First-principles data

At the PET-MAD-S 1.6 (machine-learned potential) level, BaSr2Ca3 [P4/mmm] shows a bulk modulus K of 13 GPa.